{"formula": "brannerite-type ZnV2O6", "sg": "C2/m", "case": "-1.2% uniaxial strain along [010]", "xc": "r2SCAN meta-GGA", "harmonic mean of the directional hole effective masses [m0]": 1.280}